PbO (P63mc) | RPA@r2SCAN | energy relative to the P4/nmm structure: 235.3 meV/atom